DFT (PBEsol) gives RhPdCu6 (space group #123) a bulk modulus B0 of 186 GPa.